PBEsol gives the band of the Si-C stretch of CH3 bonded to Si (mixed with the wag of SiH2 bonded to C and Ge; one mode per cell) at the reacting site after the step SiH3CH3(g) → SiH2CH3* + H* (at the two atoms of one dimer (bare Si and bare Ge)) on clean Si(001)-(2×1) surface (simulation cell of 2.4 nm²) (remark: not checked against measurements; the product may have lower forms) an absolute IR intensity A per cell (E-field perpendicular to the surface) of 10 km/mol.
RPBE gives O at the symmetric Σ9 (221)[11̄0] tilt GB in Mo (bcc) (1.12 at/nm² of solute) (remark: the same calculation in r2SCAN missed its lab check) an E_seg at the most stable site (reference: most stable site in bulk Mo, negative = bound) of -2.60 eV.